r2SCAN+U gives NaGdTi2O6 (Pmn21) an energy of formation of -3.3 eV per atom.

r2SCAN+U predicts that Mn2P4O13 (P21/c) has a volume of 12 Å³ per atom.

Experimentally, Al2SiO5 (P-1) has a density of 3.59 g/cm³ (kyanite). DFT-r2SCAN predicts that kyanite (Al2SiO5) has a density of 3.67 g/cm³, an energy above competing phases of -6 meV/atom and a cohesive energy of 6.46 eV/atom.

DFT-r2SCAN predicts that BaVO3 (Pm-3m) has an energy of formation of -3.0 eV per atom.